1. beta-lead(II) oxide: r2SCAN meta-GGA electron effective mass m* 0.40 m_e
2. schafarzikite-type MgSb₂O₄: r2SCAN meta-GGA electron effective mass m* 1.02 m_e
3. AgNO₃·H₂O (C2): r2SCAN+rVV10 electron effective mass m* 0.99 m_e
4. Sr₃Pb₄Te₇ (R3): r2SCAN+rVV10 electron effective mass m* 0.40 m_e
5. chalcopyrite zinc germanium phosphide (I4̄2d): r2SCAN meta-GGA electron effective mass m* 0.40 m_e
6. Ca₃GeS₄ (R3m): r2SCAN+rVV10 electron effective mass m* 0.26 m_e
7. K2MgSnS4 (P2/m): r2SCAN meta-GGA electron effective mass m* 0.43 m_e
8. Bi2S2BrCl (P3m1): r2SCAN+D4 electron effective mass m* 0.50 m_e
9. TeSe₂ (C2): r2SCAN meta-GGA electron effective mass m* 0.23 m_e
10. Ag3TeSe3Cl (R3m): r2SCAN+rVV10 electron effective mass m* 0.50 m_e
11. AgCuZrS3 (Pmma): r2SCAN meta-GGA electron effective mass m* 0.46 m_e
12. Rb₂Sn₂O₃ (Pm3̄m): r2SCAN+rVV10 electron effective mass m* 0.64 m_e